Formula, Symmetry, Case, Theory, Remark, Result, measured
Cu7Pb, "Fm-3m, #225", -, DFT (r2SCAN), -, volumetric mass density 10.21 g/cm3; avg. NN distance rNN 2.656 Å; lattice constant a 7.513 Å; mean bond length between the Pb site and its 12 nearest neighbours 2.656 Å, -
C8H6Se2, P21/c, at 1 GPa, r2SCAN+D3(BJ), doubtful: two programs disagree under rVV10, electron band mass 1.97 m_e, -
C7H6N4S3, "P-1, #2", -, HSE06+D3, -, calculated smallest direct gap 2.846 eV, -
scheelite-type yttrium orthovanadate, "I4_1/a, #88", at 3 GPa, r2SCAN0, -, calculated Eg 5.56 eV, YVO4 (I41/amd) at ambient pressure: band gap = 3.5 eV (host of activated phosphor)
Hf5Ta, "P-62m, #189", -, WC, doubtful: it includes the strain energy of another functional's geometry, formation energy from the elements 0.09 eV atom⁻¹, -
Fe2Co2Al7, C2/m, -, DFT-PBEsol, -, density of states within about 0.4 eV of the Fermi energy 0.605 states/eV per atom; spin polarization near EF -14.22 %; maximum atom-resolved spin moment 0.947 μ_B, -
CaFePdSi2, "I-4m2, #119", -, OFR2, -, density of states within about 0.2 eV of the Fermi energy 0.422 states/eV per atom, -
ZrTaV4, "I2_12_12_1, #24", -, DFT (r2SCAN), -, density of states within about 0.4 eV of the Fermi energy 1.505 states/eV per atom; total-energy difference E − E(ordered Pmma) -0.188 meV atom⁻¹, -
MgHfNi4, "F-43m, #216", "-3.6% biaxial strain in the (001) plane, other dimensions held", LAK, -, density of states within about 0.2 eV of the Fermi energy 0.612 states/eV per atom, -
WCo4Pt, "F-43m, #216", -, DFT-PBEsol, -, volumetric mass density 14.68 g/cm3; avg. NN distance rNN 2.437 Å; lattice constant a 6.527 Å; mean bond length between the W site and its 16 nearest neighbours 2.736 Å, -
UNI, "P4/nmm, #129", -, vdW-DF2, doubtful, density of states within about 0.2 eV of the Fermi energy 1.162 states/eV per atom; spin polarization near EF 100 %, -
ZrTiNi2Si2, "P-4m2, #115", on the lattice of ZrTiPt2Si2, DFT (r2SCAN), -, Debye temperature from elastic constants 447.9 K, -